Formula	Symmetry	experiment	Functional	Result
AcPd2Pb	Fm-3m	-	DFT (r2SCAN)	calculated density 11.35 g cm⁻³; E_hull (compound itself excluded from the hull) 164 meV/atom; cohesive energy 4.24 eV per atom; N(E_F) 0.85 per eV per atom
Al4SiTe4	I-4	-	DFT-PBE	calculated density 3.96 g cm⁻³; E_hull (compound itself excluded from the hull) -5 meV/atom; cohesive energy 3.45 eV per atom
La3YI2O12Cl2	P1	-	DFT (r2SCAN)	calculated density 5.34 g cm⁻³; E_hull (compound itself excluded from the hull) 45 meV/atom; cohesive energy 4.90 eV per atom
alpha-Ta2C	P-3m1	density = 15.1 g/cm³ (298 K); Ta2C (hexagonal): cohesive energy = 8.58 eV per atom (atomization energy from thermochemical data at 298 K)	r2SCAN+rVV10	calculated density 15.09 g cm⁻³; E_hull (compound itself excluded from the hull) -124 meV/atom; cohesive energy 8.84 eV per atom; N(E_F) 0.21 per eV per atom